Simulation summary

Q: What does r2SCAN meta-GGA give for interstitial O near the interface of amorphous HfO2 on amorphous InGa3Zn2O8 (0.7 Å into the amorphous HfO2 from interface 1, bonded to 2 O at charge +2, bonded to 2 Hf + 2 Zn at charge -2) (remark: one site in one model; the glass itself may hold the carrier; includes a wider rearrangement of the stack; not converged with the cell's size; the same calculation in HSE06 missed its lab check)?
A: The transition level above valence band of amorphous InGa3Zn2O8 (+1/0) is 0.58 eV and the transition level above valence band of amorphous InGa3Zn2O8 (0/-2) is 1.00 eV.